Calculations on gaseous NiF3 (name: nickel trifluoride) with PBE0-D3(BJ)//ωB97X-D3(BJ) (remark: not checked against measurements; the double hybrid and the other functionals disagree; not a one-electron transition, so may not be a spectrum's first strong band) yield a vertical ionization energy of 13.34 eV.
With r2SCAN-D4//ωB97X-D3(BJ), we obtain for gaseous Si(NH2)3 (name: triamidosilicon) (remark: not checked against measurements) a vertical ionization energy of 6.73 eV, an adiabatic ionization energy of 5.46 eV, a vertical electron affinity of 0.01 eV, an adiabatic electron affinity of 0.55 eV and an anion vertical detachment energy of 1.24 eV.
Calculations on gaseous TiH3 (name: titanium trihydride) with r2SCAN-D4//ωB97X-D3(BJ) (remark: not checked against measurements) yield a vertical ionization energy of 8.62 eV, an adiabatic ionization energy (the cation is rearranged) of 7.20 eV, a vertical electron affinity of 0.89 eV, an adiabatic electron affinity of 1.14 eV and an anion vertical detachment energy of 1.39 eV.
With PBE0-D3(BJ)//ωB97X-D3(BJ), we obtain for gaseous CuI (name: copper monoiodide) (remark: includes a large, rough spin-orbit shift) a vertical ionization energy of 8.80 eV.
With B2GP-PLYP-D3(BJ)//ωB97X-D3(BJ), we obtain for gaseous HfCl2(OEt) (name: dichloro(ethoxo)hafnium) (remark: not checked against measurements) a vertical ionization energy of 7.27 eV, an adiabatic ionization energy of 7.00 eV, a vertical electron affinity of 0.91 eV, an adiabatic electron affinity of 0.94 eV and an anion vertical detachment energy of 1.03 eV.
Calculations on gaseous Rh(Me-amd)(cod) (name: (1,5-cyclooctadiene)(N,N'-dimethylacetamidinato)rhodium) with B2GP-PLYP-D3(BJ)//ωB97X-D3(BJ) (remark: not checked against measurements) yield a vertical ionization energy of 7.07 eV and an adiabatic ionization energy of 6.84 eV.
Calculations on gaseous Zr(SH) (name: (sulfanyl)zirconium) with ωB97M-V//ωB97X-D3(BJ) (remark: not checked against measurements; a ground state's spin is unsure; the neutral has a lower form) yield a vertical ionization energy of 6.41 eV, an adiabatic ionization energy of 6.30 eV and a vertical electron affinity of 1.06 eV.
Calculations on gaseous OsO2Cl2 (name: dichlorodioxoosmium) with r2SCAN-D4//ωB97X-D3(BJ) (remark: not checked against measurements) yield a vertical ionization energy of 9.59 eV, an adiabatic ionization energy of 9.31 eV, a vertical electron affinity of 2.18 eV, an adiabatic electron affinity of 2.71 eV and an anion vertical detachment energy of 2.90 eV.
Calculations on gaseous Ta(O)Me2 (name: dimethyloxotantalum) with PBE0-D3(BJ)//ωB97X-D3(BJ) (remark: not checked against measurements) yield a vertical ionization energy of 7.77 eV, an adiabatic ionization energy of 7.26 eV, a vertical electron affinity of 0.79 eV, an adiabatic electron affinity of 0.92 eV and an anion vertical detachment energy of 1.08 eV.
With r2SCAN-D4//ωB97X-D3(BJ), we obtain for gaseous SnMe3(iPr) (name: isopropyltrimethyltin) (remark: not checked against measurements) a vertical ionization energy of 8.41 eV and an adiabatic ionization energy of 7.51 eV.
Calculations on gaseous SiMe(OMe) (name: methoxo(methyl)silicon) with CCSD(T)//ωB97X-D3(BJ) (remark: not checked against measurements) yield a vertical ionization energy of 8.44 eV and an adiabatic ionization energy of 7.99 eV.
Calculations on gaseous AlH(tBu) (name: (tert-butyl)hydridoaluminium) with CCSD(T)//ωB97X-D3(BJ) (remark: not checked against measurements) yield a vertical ionization energy of 7.04 eV, a vertical electron affinity of 0.84 eV, an adiabatic electron affinity of 1.20 eV and an anion vertical detachment energy of 1.43 eV.
Calculations on gaseous Ti(OEt)3 (name: triethoxotitanium) with PBE0-D3(BJ)//ωB97X-D3(BJ) (remark: not checked against measurements) yield a vertical ionization energy of 6.73 eV, an adiabatic ionization energy of 6.45 eV, an adiabatic electron affinity of -0.05 eV and an anion vertical detachment energy of 0.06 eV.
With CCSD(T)//ωB97X-D3(BJ), we obtain for gaseous TiMe4 (name: tetramethyltitanium) (remark: not checked against measurements) a vertical ionization energy of 9.53 eV, an adiabatic ionization energy (the cation is rearranged) of 7.29 eV, a vertical electron affinity of 0.17 eV, an adiabatic electron affinity of 0.72 eV and an anion vertical detachment energy of 1.04 eV.
Calculations on gaseous YCl3(PH3) (name: trichloro(phosphine)yttrium) with ωB97M-V//ωB97X-D3(BJ) (remark: not checked against measurements) yield a vertical ionization energy of 11.06 eV, an adiabatic ionization energy of 9.76 eV, a vertical electron affinity of 0.17 eV, an adiabatic electron affinity of 0.89 eV and an anion vertical detachment energy of 1.30 eV.
Calculations on gaseous MoSCl3 (name: trichlorosulfidomolybdenum) with PBE0-D3(BJ)//ωB97X-D3(BJ) (remark: not checked against measurements) yield a vertical ionization energy of 8.44 eV, an adiabatic ionization energy of 8.23 eV, a vertical electron affinity of 2.75 eV, an adiabatic electron affinity of 3.10 eV and an anion vertical detachment energy of 3.35 eV.